{"formula": "MgFeSiO4", "sg": "Pnma", "case": "neutral Fe vacancy, Fe-rich", "xc": "r²SCAN+U", "energy of formation [eV]": 2.01}